NaBaAgSnS4 (I-4, no. 82), under 2 GPa pressure / DFT-r2SCAN / change in volume: -4.578 %
ZrMoN (P4/nmm, no. 129), under 12 GPa pressure / DFT-r2SCAN / change in volume: -4.211 %